Simulation summary

* otherwise H-terminated Si(001)-(2×1), reaction Si2Cl6(g) → SiCl3* + SiCl3* (dissociative adsorption) at neighbouring atoms of two dimers in one row (bare Si and bare Si), periodic surface cell, 2.36 nm²: r²SCAN+rVV10 zero-point correction to ΔE_rxn, from the separated reactants to the product 0.04 eV
* fluorinated (-111) surface of monoclinic ZrO2 with 18.0 F atoms per nm², ligand transfer F* + AlCl(CH3)2 → Cl* + AlF(CH3)2, which hands Cl to a top Zr atom (originally bonded to 5 F and 3 O; already with 2 Cl in place of as many F), 1.33 nm^2 surface supercell: r²SCAN+rVV10 (remark: the ligand ends on another atom; the starting surface has a lower form; the surface is metastable, as it has a lower form) zero-point vibrational energy correction to the overall reaction energy, separated reactants to separated products -0.01 eV